First-principles data

crystal, symmetry, theory, result, experimental value
Cs2 Fe1 Sb1 Se4, "C2/m, no. 12", r²SCAN+rVV10, density 4.21 g/cc; ΔE vs. competing phases 66 meV per atom; energy of cohesion 3.36 eV atom⁻¹, -
Ca2 O6 Te1 Zr1, "P2₁, no. 4", r2SCAN meta-GGA, density 4.76 g/cc; ΔE vs. competing phases 129 meV per atom; energy of cohesion 5.66 eV atom⁻¹, -
In1 N1 Zr2, "P6₃/mmc, no. 194", GGA-PBE, density 7.33 g/cc; ΔE vs. competing phases -55 meV per atom; energy of cohesion 6.09 eV atom⁻¹; DOS at the Fermi level 0.42 per eV per atom, "density = 7.53 g/cm³ (hexagonal, X-ray density)"
Fe1 Mn1 Ni1 Pt2, "Cm, no. 8", r2SCAN meta-GGA, density 13.51 g/cc; ΔE vs. competing phases 135 meV per atom; energy of cohesion 5.12 eV atom⁻¹; DOS at the Fermi level 0.52 per eV per atom, -
CsNdZnO3, P63/mmc, r2SCAN meta-GGA, density 5.72 g/cc, -
Ba2 Fe2 O5, "Imma, no. 74", r2SCAN meta-GGA, density 5.90 g/cc; energy of cohesion 5.39 eV atom⁻¹, -
Ba3 Cr2 S6, "R3̄m, no. 166", r2SCAN meta-GGA, density 4.18 g/cc; ΔE vs. competing phases 103 meV per atom; energy of cohesion 4.52 eV atom⁻¹, -
Mg1 Mo1 N2, "R3m, no. 160", r2SCAN meta-GGA, density 6.32 g/cc; ΔE vs. competing phases 39 meV per atom; energy of cohesion 5.26 eV atom⁻¹, -
F7 Gd2 Rb1, "P4̄2₁m, no. 113", GGA-PBE, density 5.09 g/cc; ΔE vs. competing phases 38 meV per atom; energy of cohesion 5.41 eV atom⁻¹, -
double perovskite Ca₂MnReO₆, -, r²SCAN+U, density 5.83 g/cc; ΔE vs. competing phases -34 meV per atom, -
Br3 O4 P1 Sn3, "R3, no. 146", r²SCAN+rVV10, density 4.28 g/cc; ΔE vs. competing phases 29 meV per atom; energy of cohesion 4.23 eV atom⁻¹, -
As2 Li1 Ta1, "I4̄2d, no. 122", r²SCAN+rVV10, density 5.63 g/cc; ΔE vs. competing phases 482 meV per atom; energy of cohesion 4.22 eV atom⁻¹, -
half-Heusler LiMgAs, -, r²SCAN+rVV10, density 3.03 g/cc; ΔE vs. competing phases -90 meV per atom; energy of cohesion 3.05 eV atom⁻¹, -
ordered Sr₀.₅Ca₀.₅MgSi, "P4mm, no. 99", r2SCAN meta-GGA, density 2.62 g/cc; ΔE vs. competing phases 21 meV per atom; energy of cohesion 3.25 eV atom⁻¹, -
Be1 Co2 Cs2 Se4, "P4₂/nnm, no. 134", r2SCAN meta-GGA, density 4.83 g/cc; ΔE vs. competing phases 18 meV per atom; energy of cohesion 3.60 eV atom⁻¹, -
Ni1 Si3 Sr1, "I4mm, no. 107", r2SCAN meta-GGA, density 4.50 g/cc; energy of cohesion 4.54 eV atom⁻¹; DOS at the Fermi level 0.31 per eV per atom, -